First-principles data

| crystal | space group | functional | result |
|---|---|---|---|
| Cs2RbIrO6 | Fm-3m | MACE-MPA-0+D3(BJ) (machine-learned potential) | shear modulus (Hill average) 9.06 GPa; Young's modulus (Hill average) 24.76 GPa; elastic constant C11 61.79 GPa; elastic constant C12 15.66 GPa; elastic constant C44 4.26 GPa; Poisson's ratio (Hill average) 0.367 |
| Mg<sub>3</sub>Rh<sub>2</sub>CuIn<sub>3</sub> | P-62m, #189 | PET-OMat-S (machine-learned potential) | shear modulus (Hill average) 35.31 GPa; Young's modulus (Hill average) 92.92 GPa; elastic constant C11 143.9 GPa; elastic constant C12 67.35 GPa; elastic constant C13 65.89 GPa; elastic constant C33 91.77 GPa |
| B<sub>6</sub>P<sub>2</sub>AsSb<sub>3</sub> | P3m1, #156 | PET-OMat-S (machine-learned potential) | shear modulus (Hill average) 96.23 GPa; Young's modulus (Hill average) 226.9 GPa; elastic constant C11 251.2 GPa; elastic constant C12 55.28 GPa; elastic constant C13 41.88 GPa; elastic constant C33 278.9 GPa |
| La<sub>3</sub>YO | Pm-3m, #221 | MACE-MPA-0 (machine-learned potential) | shear modulus (Hill average) 31.25 GPa; Young's modulus (Hill average) 78.67 GPa; elastic constant C11 80.79 GPa; elastic constant C12 41.03 GPa; elastic constant C44 42.33 GPa; Poisson's ratio (Hill average) 0.259 |
| MgAs2O4 | C2/m | MACE-MPA-0 (machine-learned potential) | shear modulus (Hill average) 21.82 GPa; Young's modulus (Hill average) 52.69 GPa; highest zone-centre vibration of the computed cell 698.6 cm⁻¹; Poisson's ratio (Hill average) 0.207; longitudinal speed of sound in a polycrystal 4.034 km/s; transverse speed of sound in a polycrystal 2.452 km/s |
| AcLu<sub>3</sub>O<sub>6</sub> | Cm, #8 | r²SCAN | shear modulus (Hill average) 48.62 GPa; Young's modulus (Hill average) 131.2 GPa; highest zone-centre vibration of the computed cell 612.9 cm⁻¹; energy of mixing from Ac2O3 and Lu2O3 in the P-3m1 structure 43.17 meV/atom; Poisson's ratio (Hill average) 0.349; longitudinal speed of sound in a polycrystal 4.602 km/s |
| Cd<sub>3</sub>Hg<sub>2</sub>Zn<sub>2</sub>Te<sub>7</sub> | R3m, #160 | PBEsol | shear modulus (Hill average) 15.66 GPa; Young's modulus (Hill average) 41.92 GPa; elastic constant C11 66.81 GPa; elastic constant C12 32.09 GPa; elastic constant C13 29.00 GPa; elastic constant C33 75.36 GPa |
| Nb<sub>2</sub>Ru<sub>6</sub>B | Fm-3m, #225 | SevenNet-0 (machine-learned potential) | shear modulus (Hill average) 38.77 GPa; Young's modulus (Hill average) 110.3 GPa; elastic constant C11 301.4 GPa; elastic constant C12 203.2 GPa; elastic constant C44 33.08 GPa; Poisson's ratio (Hill average) 0.422 |
| Mg<sub>5</sub>HgO<sub>6</sub> | P-6m2, #187 | PBEsol | shear modulus (Hill average) 23.03 GPa; Young's modulus (Hill average) 64.85 GPa; elastic constant C11 155.9 GPa; elastic constant C12 145.1 GPa; elastic constant C13 77.56 GPa; elastic constant C33 159.4 GPa |
| ordered Cd<sub>0.6</sub>Zn<sub>0.4</sub>Se<sub>0.4</sub>Te<sub>0.6</sub> | R3m, #160 | Stillinger-Weber (force field) | shear modulus (Hill average) 23.06 GPa; Young's modulus (Hill average) 60.04 GPa; elastic constant C11 81.55 GPa; elastic constant C12 35.13 GPa; elastic constant C13 33.01 GPa; elastic constant C33 89.37 GPa |
| TaTi<sub>3</sub>Au<sub>2</sub> | Amm2, #38 | PET-OMAD-S (machine-learned potential) | shear modulus (Hill average) 39.07 GPa; Young's modulus (Hill average) 107.6 GPa; Poisson's ratio (Hill average) 0.377; longitudinal speed of sound in a polycrystal 4.062 km/s; transverse speed of sound in a polycrystal 1.804 km/s; elastic Debye temperature 237.8 K |
| Nb<sub>2</sub>VCu | Ama2, #40 | SevenNet-0 (machine-learned potential) | shear modulus (Hill average) 44.17 GPa; Young's modulus (Hill average) 122.4 GPa; Poisson's ratio (Hill average) 0.385; longitudinal speed of sound in a polycrystal 5.456 km/s; transverse speed of sound in a polycrystal 2.358 km/s; elastic Debye temperature 316.8 K |
| KGaO<sub>2</sub> | P6<sub>3</sub>/mmc, #194 | LDA | shear modulus (Hill average) 67.62 GPa; Young's modulus (Hill average) 173.2 GPa; elastic constant C11 238.5 GPa; elastic constant C12 106.9 GPa; elastic constant C13 59.69 GPa |
| NbIrPb | F-43m, #216 | PET-OMAD-S (machine-learned potential) | shear modulus (Hill average) 41.56 GPa; Young's modulus (Hill average) 115.2 GPa; elastic constant C11 224.1 GPa; elastic constant C12 141.4 GPa; elastic constant C44 41.69 GPa; Poisson's ratio (Hill average) 0.386 |
| ordered SnS<sub>1.75</sub>Se<sub>0.25</sub> | R3m, #160 | PBEsol | shear modulus (Hill average) 26.34 GPa; Young's modulus (Hill average) 64.90 GPa; elastic constant C11 78.12 GPa; elastic constant C12 22.27 GPa; elastic constant C13 18.82 GPa |
| ZrSn<sub>2</sub>S<sub>4</sub>Se<sub>2</sub> | Cm, #8 | rVV10 | shear modulus (Hill average) 17.15 GPa; Young's modulus (Hill average) 44.06 GPa; Poisson's ratio (Hill average) 0.284 |
| ordered CdS<sub>0.6</sub>Se<sub>0.2</sub>Te<sub>0.2</sub> | R3m, #160 | PET-OMat-S (machine-learned potential) | shear modulus (Hill average) 15.47 GPa; Young's modulus (Hill average) 41.77 GPa; elastic constant C11 67.00 GPa; elastic constant C12 37.38 GPa; elastic constant C13 32.23 GPa; elastic constant C33 78.87 GPa |
| ordered Cd<sub>0.2</sub>Zn<sub>0.8</sub>Se<sub>0.8</sub>Te<sub>0.2</sub> | Cm, #8 | PET-OMAD-S (machine-learned potential) | shear modulus (Hill average) 23.57 GPa; Young's modulus (Hill average) 62.07 GPa; Poisson's ratio (Hill average) 0.317; longitudinal speed of sound in a polycrystal 3.983 km/s; transverse speed of sound in a polycrystal 2.063 km/s; elastic Debye temperature 236.7 K |
| Ba3ZrSnPbO9 | P3m1 | MACE-MPA-0 (machine-learned potential) | shear modulus (Hill average) 72.41 GPa; Young's modulus (Hill average) 182.6 GPa; highest zone-centre vibration of the computed cell 706.0 cm⁻¹; Poisson's ratio (Hill average) 0.261; longitudinal speed of sound in a polycrystal 5.675 km/s; transverse speed of sound in a polycrystal 3.227 km/s |
| ordered AlP<sub>0.6</sub>As<sub>0.4</sub> | Imm2, #44 | GFN1-xTB (tight binding) | shear modulus (Hill average) 34.63 GPa; Young's modulus (Hill average) 89.01 GPa; Poisson's ratio (Hill average) 0.285; Vickers hardness (empirical estimate) 5.229 GPa; longitudinal speed of sound in a polycrystal 6.274 km/s; transverse speed of sound in a polycrystal 3.440 km/s |
| Ga3BN2P2 | P-4m2 | MACE-MPA-0 (machine-learned potential) | shear modulus (Hill average) 51.74 GPa; Young's modulus (Hill average) 130.9 GPa; elastic constant C11 159.9 GPa; elastic constant C12 35.54 GPa; elastic constant C13 72.63 GPa; elastic constant C33 160.9 GPa |
| ordered Mg<sub>0.2</sub>Zn<sub>0.8</sub>S<sub>0.8</sub>Se<sub>0.2</sub> | Imm2, #44 | PET-OMat-S (machine-learned potential) | shear modulus (Hill average) 28.80 GPa; Young's modulus (Hill average) 74.95 GPa; Poisson's ratio (Hill average) 0.301; longitudinal speed of sound in a polycrystal 5.149 km/s; transverse speed of sound in a polycrystal 2.746 km/s; elastic Debye temperature 328.8 K |
| YAgAs | P63/mmc | PET-OMAD-S (machine-learned potential) | shear modulus (Hill average) 28.13 GPa; Young's modulus (Hill average) 75.89 GPa; Poisson's ratio (Hill average) 0.349; longitudinal speed of sound in a polycrystal 4.062 km/s; transverse speed of sound in a polycrystal 1.956 km/s; elastic Debye temperature 239.4 K |
| ordered PbCdS<sub>0.5</sub>Se<sub>1.5</sub> | Pm, #6 | PET-MAD-S 1.6 (machine-learned potential) | shear modulus (Hill average) 22.55 GPa; Young's modulus (Hill average) 59.86 GPa; Poisson's ratio (Hill average) 0.328; longitudinal speed of sound in a polycrystal 3.439 km/s; transverse speed of sound in a polycrystal 1.742 km/s; elastic Debye temperature 197.8 K |